Calculated properties

InGaZnO4 in a low-density amorphous state at 5.24 g/cm³, O atom (bonded to 1 In and 2 Zn; 3.10 Å from the defect) at an O vacancy holding two H (charge 0; as two H on metals; the missing O was bonded to 2 Ga and 1 Zn; nearest metals Zn at 1.7 Å, Ga at 2.0 Å, Ga at 2.7 Å, Zn at 2.8 Å and Zn at 3.5 Å) by r2SCAN meta-GGA (remark: not checked against measurements; a learned potential made the glass; includes a lasting rearrangement of the glass; with the core hole its sign may differ) => initial-state chemical shift of the O 1s binding energy from its mean in the defect-free film -0.54 eV, ΔEB(O 1s, initial state) with respect to the same site in the defect-free cell 0.06 eV
non-crystalline In–Ga–Zn oxide with [In]:[Ga]:[Zn] = 10:1:1, O atom (bonded to 3 In; to 3 In and 1 Zn without the defect; 3.06 Å from the defect) at interstitial H (charge +1; as a hydroxyl; nearest metals In at 2.6 Å, In at 2.6 Å, In at 3.0 Å, In at 3.1 Å and In at 3.2 Å) by r2SCAN meta-GGA (remark: not checked against measurements; a learned potential made the glass; includes a lasting rearrangement of the glass; without the cell's charged background, about 0.2 eV higher per unit of positive charge; with the core hole its sign may differ) => initial-state chemical shift of the O 1s binding energy from its mean in the defect-free film -0.03 eV, ΔEB(O 1s, initial state) with respect to the same site in the defect-free cell -0.28 eV
non-crystalline In–Ga–Zn oxide with [In]:[Ga]:[Zn] = 4:1:1, O atom (bonded to 2 In and 2 Ga; 3.16 Å from the defect) at an O vacancy (charge +2; the missing O was bonded to 2 In and 2 Ga; nearest metals Ga at 2.2 Å, In at 2.3 Å, In at 2.5 Å, Ga at 2.8 Å and Zn at 3.3 Å) by r2SCAN meta-GGA (remark: not checked against measurements; a learned potential made the glass; includes a lasting rearrangement of the glass; without the cell's charged background, about 0.2 eV higher per unit of positive charge; with the core hole its sign may differ) => initial-state chemical shift of the O 1s binding energy from its mean in the defect-free film 0.52 eV, ΔEB(O 1s, initial state) with respect to the same site in the defect-free cell 0.12 eV
amorphous oxide of In and Zn in the atomic ratio 1:1, O atom (bonded to 1 In and 3 Zn; 2.53 Å from the defect) at an O vacancy holding two H (charge 0; as two H on metals; the missing O was bonded to 4 In; nearest metals In at 2.1 Å, In at 2.2 Å, In at 2.2 Å, In at 2.3 Å and Zn at 3.5 Å) by r2SCAN meta-GGA (remark: not checked against measurements; a learned potential made the glass; with the core hole its sign may differ) => initial-state chemical shift of the O 1s binding energy from its mean in the defect-free film -0.16 eV, ΔEB(O 1s, initial state) with respect to the same site in the defect-free cell -0.16 eV